Calculated properties

* amorphous 29.5Al2O3·54.5SiO2·8.7Ta2O5·7.3Y2O3: r2SCAN (remark: a learned potential made the glass) formation energy -3.08 eV/atom
* amorphous 61MgO·39SiO2: r2SCAN (remark: a learned potential made the glass) formation energy -2.927 eV/atom
* amorphous 63.3SiO2·25.4Al2O3·11.3TiO2: r2SCAN (remark: a learned potential made the glass) formation energy -2.982 eV/atom
* amorphous 43.5La2O3·30.4Al2O3·26.1SiO2: r2SCAN (remark: a learned potential made the glass) formation energy -3.408 eV/atom
* a-Mg0.65Si0.35O0.675N0.45: r2SCAN (remark: a learned potential made the glass) formation energy -2.099 eV/atom
* a-Ge12Si20S68: r2SCAN+D3 (remark: a learned potential made the glass) formation energy -0.471 eV/atom
* amorphous 37.9Al2O3·62.1MgO: r2SCAN (remark: a learned potential made the glass) formation energy -2.999 eV/atom
* amorphous Si54.5Al40.5Y5 oxynitride with 40% N: r2SCAN (remark: a learned potential made the glass) formation energy -2.22 eV/atom
* amorphous 33.8Ta2O5·49.6SiO2·16.5Al2O3: r2SCAN (remark: a learned potential made the glass) formation energy -2.96 eV/atom
* amorphous Al40.5La26Si18.5Ta15 oxide: r2SCAN (remark: a learned potential made the glass) formation energy -3.246 eV/atom
* a-(La2O3)0.65(Al2O3)0.35: r2SCAN (remark: a learned potential made the glass) formation energy -3.477 eV/atom
* a-Ge22As19Se29.5S29.5: r2SCAN+D3 (remark: a learned potential made the glass) formation energy -0.157 eV/atom
* a-Si0.59Al0.29Y0.12O1.305N0.326: r2SCAN (remark: a learned potential made the glass) formation energy -2.654 eV/atom
* amorphous Ge21.5As14S64.5: r2SCAN+D3 (remark: a learned potential made the glass) formation energy -0.206 eV/atom
* a-Ga11Ge18As27Te36.1Se7.9: r2SCAN+D3 (remark: a learned potential made the glass) formation energy -0.0397 eV/atom
* a-Ga10As40Te5Se45: r2SCAN+D3 (remark: a learned potential made the glass) formation energy -0.123 eV/atom